First-principles data

Crystal	Symmetry	Case	Method	Remark	Result	experimental value
rhombohedral K2TaNbO6	R3m, no. 160	-	DFT-HSE06	-	energy of formation -2.66 eV/atom	-
tetragonal CdSnTe2	P4/mmm, no. 123	in the PbSnTe2 lattice	SCAN	-	density of states within about 0.2 eV of the Fermi level 0.235 states/eV per atom; mean Fermi velocity 5.740 10⁵ m/s	-
trigonal AsAlNSb	P3m1, no. 156	-	DFT-HSE06	-	calculated band gap 0.24 eV	-
hexagonal HoTeH	P-6m2, no. 187	-	PET-OMat-S (machine-learned potential)	not the ground state	lowest optical phonon at the zone centre (negative if imaginary) 138.5 cm⁻¹	-
tetragonal double perovskite Sr2FeNbO6	-	-	DFT-PBEsol	not the ground state	volume 12.4 Å³/atom	-
tetragonal VPd5Si	P4/mmm, no. 123	in the TiPd5Si lattice	DFT (LDA)	-	density of states within about 0.2 eV of the Fermi level 0.809 states/eV per atom; spin polarisation near the Fermi level 85.97 %; largest spin moment on one atom 1.296 μB	-
Fe4ZnGa3	R-3m	-0.8% uniaxial strain along [1-100]	HISS	doubtful: the run may have ended in a false, metastable or unconverged electronic or spin state	density of states within about 0.2 eV of the Fermi level 0.234 states/eV per atom; spin polarisation near the Fermi level -38.59 %; largest spin moment on one atom 2.937 μB	-
orthorhombic NbP	Pnma, no. 62	-	DFT-r2SCAN	-	density 6.780 g/cm³; mean distance to the nearest neighbour 2.454 Å; lattice constant a 5.973 Å; lattice constant b 4.337 Å; lattice constant c 4.685 Å; mean distance from the P site to its 2 nearest neighbours 2.495 Å	NbP (tetragonal, I41md): density = 6.5 g/cm³ (298 K)